[MACE-MPA-0 (machine-learned potential)] RbNa2H3 (space group Immm), (100) surface, 7.6 Å film: E_surf = 0.35 J/m²
[PET-MAD-S 1.6 (machine-learned potential)] pyrite-type SnO2 (space group Pa-3), Na substituting for Sn, 1 in 8: substitution energy = 6.82 eV
[PBEsol+DMFT] cubic Ti3Cu3O (space group Fd-3m): largest screened d-shell local moment in the paramagnetic phase = 0.302 μ_B, highest instantaneous on-site magnetic moment of the d electrons = 1.641 μ_B
[DFT-LDA] monoclinic Rb2PdSSe (space group Cm) (remark: doubtful: it includes the strain energy of another functional's geometry): ΔHf = -1.03 eV atom⁻¹
[r²SCAN] Cs2NaFeCl6 double perovskite (space group Fm-3m), (110) surface, 7.3 Å film: highest spin magnetic moment among all atomic sites = 4.017 μ_B
[HSE] rhombohedral BaNi3 (space group R-3m), (11-20) face, film 6.1 angstroms in thickness: density of states within about 0.2 eV of the Fermi energy = 0.255 states/eV per atom, spin polarisation of the electronic states near the Fermi level = 29.85 %, highest spin magnetic moment among all atomic sites = 0.997 μ_B
[r²SCAN] tetragonal Mn2Pd5Cu (space group I4/mmm), Co-for-Cu substitution (Co(Cu)), 1/4 substitution: density of states within about 0.4 eV of the Fermi energy = 0.527 states/eV per atom, spin polarisation of the electronic states near the Fermi level = -16.15 %, total magnetization of the cell = 39.31 μ_B, highest spin magnetic moment among all atomic sites = 4.223 μ_B
[HSE] CsCl-type PdAl: density of states within about 0.4 eV of the Fermi energy = 0.235 states/eV per atom